Calculated properties

Calculations on ordered W<sub>0.5</sub>Mo<sub>0.5</sub>S<sub>2</sub> (space group Pmma, orthorhombic) with r2SCAN+rVV10 yield a heat of formation of -0.96 eV/atom.
With r²SCAN, we obtain for Bi<sub>4</sub>CuSnIr<sub>7</sub>Te<sub>3</sub>Se<sub>8</sub> (space group R3, rhombohedral) an incompressibility of 118 GPa.
Calculations on ordered Cd<sub>0.5</sub>Zn<sub>0.5</sub>Se (space group P-4m2, tetragonal) (temperature: 300) with r²SCAN yield a lattice contribution to the c-axis thermal conductivity at 300 K from Boltzmann transport theory at the r2SCAN level of 6.62 W/mK.
With GGA-PBEsol, we obtain for pyrochlore lutetium titanate a net magnetic moment μ of 0.00 μB per atom.
With r2SCAN+rVV10, we obtain for SrSc<sub>2</sub>Se<sub>4</sub> (space group P2/m, monoclinic) a heat of formation of -2.07 eV/atom.
Calculations on Mn<sub>3</sub>Fe<sub>5</sub>O<sub>12</sub> (space group R-3, rhombohedral) with r2SCAN+U yield an incompressibility of 185 GPa.
Calculations on Mo<sub>3</sub>O<sub>7</sub>F<sub>2</sub> (space group Cmcm, orthorhombic) with r²SCAN yield a density of 4.31 g/cm3, an energy above the convex hull of competing phases of -25 meV/atom, an E<sub>coh</sub> per atom of 5.50 eV/atom and an electronic density of states at the Fermi level N(E<sub>F</sub>) of 0.16 per eV per atom.
With r2SCAN+U+rVV10, we obtain for NiGeO<sub>3</sub> (space group R-3, rhombohedral) a density of 6.23 g/cm3 and an energy above the convex hull of competing phases of 24 meV/atom.